First-principles data

Ti3Ge (Pm-3m) by DFT-r2SCAN -> theoretical band gap 0.0 eV
tetragonal MnIr(110) contact on cubic SrTiO3(110), coincidence cell 2 by r2SCAN+rVV10 with HSE06 band edges (remark: this method failed a lab check: a barrier's change between two metals on one substrate) -> electron barrier 0.222 eV, hole barrier 3.11 eV
cubic ZnS(100)/orthorhombic ZnGeN2(010) by r2SCAN+rVV10 with HSE06 band edges -> valence offset (film less substrate) -0.198 eV, conduction offset (film less substrate) -0.0587 eV
rock-salt MgO(100)/rhombohedral CuAlO2(01-12) by r2SCAN+rVV10 with HSE06 band edges -> valence offset (film less substrate) -2.20 eV, conduction offset (film less substrate) 1.00 eV